DFT results

crystal  space group  system  functional  remark  energy of formation [eV]
CaLa2Zn  P4/mmm  neutral La vacancy, 32-atom cell, from the pure elements  r2SCAN+SOC  -  1.45
TaRuNi4  F-43m  neutral Ru-on-Ta antisite defect (RuTa), 24-site supercell, all Δμ = 0 relative to the elemental phases  MACE-MPA-0 (machine-learned potential)  -  2.10
Ta3W2Fe  P4/mmm  neutral Fe vacancy, 24-atom cell, from the pure elements  MACE-MPA-0 (machine-learned potential)  -  2.42
Sr3LaFe4O12  Im-3m  neutral vacant Sr site (VSr), 40-site supercell, all Δμ = 0 relative to the elemental phases  r2SCAN+rVV10  doubtful: it includes the strain energy of another functional's geometry  8.04
HfSn4S9Se  -  neutral vacant S site (VS) (site 2 of 9) in a sheet, 30-site supercell, all Δμ = 0 relative to the elemental phases  optB88-vdW  doubtful: it includes the strain energy of another functional's geometry  1.56
VNCl4  P-1  neutral interstitial N (N_i), 36-site supercell, all Δμ = 0 relative to the elemental phases  rVV10  -  0.76
FeBi2F8  C2/m  neutral F vacancy (2-fold site), 33-atom cell, from the pure elements  r2SCAN+rVV10  doubtful: it includes the strain energy of another functional's geometry  4.88
YScB4  P6/mmm  neutral Y-on-Sc antisite defect (YSc), 24-site supercell, all Δμ = 0 relative to the elemental phases  HSE06  doubtful: it includes the strain energy of another functional's geometry  1.07